The (310) surface of Hf4AlSi (I422) was studied in r2SCAN+rVV10, where its work function equals 3.86 eV.

TaTe5 (Cmcm) was studied in r2SCAN, with independent particles, where its extinction coefficient k of the film at 365 nm equals 2.27 and its thin-film refractive index (n) at λ = 365 nm equals 2.47.